Simulation summary

r2SCAN+rVV10 run on Sr2LaIn in No. 225 (remark: doubtful: it includes the strain energy of another functional's geometry) finished: enthalpy of mixing ΔH_mix from the Fm-3m end members Sr3In and La3In = 190.3 meV per atom